Calculated properties

[PBEsol+DMFT] YMnCoGe₂ in F222: largest lasting magnetic moment of any d shell in the paramagnetic regime = 2.955 Bohr magnetons, largest instantaneous d-shell moment m_inst = 3.243 Bohr magnetons